DFT results

ZB gallium(III) arsenide, Cr_Ga defect, charge 0, spin 3/2, about C3v symmetry, nucleus: As with 4 Ga at 2.45 Å, 6.25 Å from the atom with the most spin, mean of 3 alike by PBEsol on HSE06 geometries (remark: rough, as it's sensitive to the k-mesh) -> arsenic-75 quadrupolar coupling constant CQ 6.20 MHz